DFT results

Sc₂TaNbO₈ [C2] by HSE06 hybrid DFT => calculated VBM–CBM gap 4.92 eV
TaMn4Ru [F-43m], +2% biaxial strain in the (111) plane, other dimensions held by HSE06 hybrid DFT (remark: doubtful: the cell isn't fully relaxed) => calculated VBM–CBM gap 0.00 eV
Mg2ZnN2 [C2/m] by r²SCAN+rVV10 => calculated VBM–CBM gap 1.02 eV
TaSnSe₂ [P-6m2] by rev-vdW-DF2 => calculated VBM–CBM gap 0.00 eV
Sn₄AsI₃Br₂ [C2/m] by GW (G0W0@HSE06) => calculated VBM–CBM gap 0.97 eV
YZn₃N₃ [P6₃/mmc] by HSE06 hybrid DFT => calculated VBM–CBM gap 1.82 eV
beta-tin [I4₁/amd], -2% biaxial strain in the (110) plane by PBEsol+D3(BJ) => calculated VBM–CBM gap 0.00 eV [measured: unstrained Sn (I41/amd): band gap 0 eV (a metal, no gap)]
Ti6Hf2NbIn3 [Cmmm] by optB86b-vdW => calculated VBM–CBM gap 0.00 eV
MgLa₂HfO₆ [R-3] by DD-r²SCANH => calculated VBM–CBM gap 7.22 eV
GaAlSb₂ [P3m1], +2% uniaxial strain along [0001] by DFT-LDA (remark: doubtful: the gap is so narrow that the bands may be crossed or inverted) => calculated VBM–CBM gap 0.02 eV
AlGaSSe₂ [Cm] by HSE06+D3(BJ) => calculated VBM–CBM gap 2.43 eV
Sr₄SiGeO₈ [F222] by r2SCAN meta-GGA => calculated VBM–CBM gap 4.30 eV